HSE06 predicts that a C atom (bonded to 1 C at 1.25 Å and 2 Si at 1.88 to 1.90 Å; bonded to the added C; 6.1 Å into the 4H-SiC from the interface at the C face (000-1) of 4H-SiC) at interstitial C (charge +2; 5.3 Å into the 4H-SiC from the interface at the C face (000-1) of 4H-SiC) in a stack of SiO2/4H-SiC stack with (0001) and (000-1) interfaces (remark: one small model of the interface) has an IAO partial charge on C in the ground state of -0.30 e.